Computed values

In3GaP4 (Cm); GGA-PBEsol; m$_{h}$* (harmonic average over directions): 0.134 m_e
Ga$_{3}$As$_{2}$N, two-dimensional (2D) nanosheet, using the Ga$_{3}$P$_{2}$N cell parameters; GGA-PBEsol; m$_{h}$* (harmonic average over directions): 0.531 m_e
ZnSiSe$_{3}$ (Cm); r2SCAN+rVV10; m$_{h}$* (harmonic average over directions): 0.535 m_e
YSc2InN4 (Cmme); GGA-PBEsol (remark: doubtful); m$_{h}$* (harmonic average over directions): 0.326 m_e
Y2InGaO6 (R3); GGA-PBEsol (remark: doubtful); m$_{h}$* (harmonic average over directions): 2.653 m_e
MgPb$_{2}$S$_{2}$Se (Immm); SCAN; m$_{h}$* (harmonic average over directions): 0.248 m_e
Ti$_{2}$Pd$_{2}$AlP (R3m); GGA-PBE; m$_{h}$* (harmonic average over directions): 0.784 m_e
Na$_{2}$La$_{2}$Si$_{3}$O$_{10}$ (I4/mmm), (001) plane strained biaxially by -1.6%; r²SCAN; m$_{h}$* (harmonic average over directions): 1.249 m_e; E$_{strain}$: 6.793 meV atom⁻¹; mean in-plane normal stress in the tension-positive convention: -6.545 GPa
PbZrO$_{3}$ (Amm2), +2% equibiaxial strain in (001), other strain components zero; GGA-PBE (remark: doubtful); m$_{h}$* (harmonic average over directions): 0.674 m_e
YSc2In2N5 (R3m), +3% biaxial strain in the (0001) plane; mBJ; m$_{h}$* (harmonic average over directions): 0.780 m_e
BaPbZr$_{2}$O$_{6}$ (P4/mmm); revPBE (remark: doubtful); m$_{h}$* (harmonic average over directions): 1.545 m_e
TiSi$_{3}$O$_{8}$ (C2/m), (010) plane strained biaxially by +2.25%; GGA-PBE; m$_{h}$* (harmonic average over directions): 1.736 m_e; E$_{strain}$: 10.13 meV atom⁻¹; mean in-plane normal stress in the tension-positive convention: 7.951 GPa